DFT results

* Sr2CdAl3 (R-3m): r²SCAN formation energy per atom -0.3 eV per atom
* cubic Li1 Pd7 (Fm-3m, cubic): r²SCAN formation energy per atom -0.2 eV per atom
* rhombohedral Al7 Co1 Li3 Ni3 (R3m, rhombohedral): r²SCAN formation energy per atom -0.5 eV per atom
* monoclinic Be1 Cl1 H1 S1 (Cc, monoclinic): r²SCAN formation energy per atom -1.0 eV per atom
* tetragonal Ba3 Mo1 N2 O3 (I4cm, tetragonal): r2SCAN+rVV10 formation energy per atom -2.2 eV per atom
* cubic Nb1 Tc1 Te1 (F-43m, cubic): r²SCAN formation energy per atom -0.2 eV per atom
* Ruddlesden-Popper Ba2SnO4: r²SCAN formation energy per atom -2.6 eV per atom
* orthorhombic Hf1 Sb1 Ti2 (Cmcm, orthorhombic): r²SCAN formation energy per atom -0.4 eV per atom
* trigonal Ca1 F6 Na1 Sb1 (P3, trigonal): r²SCAN formation energy per atom -3.2 eV per atom
* trigonal Ba6 Cl1 F2 N3 (P-3m1, trigonal): r2SCAN+rVV10 formation energy per atom -1.9 eV per atom
* monoclinic Ca2 I6 Sr1 (C2/m, monoclinic): r2SCAN+rVV10 formation energy per atom -1.8 eV per atom
* rhombohedral H3 Li4 (R-3m, rhombohedral): rev-vdW-DF2 formation energy per atom -0.4 eV per atom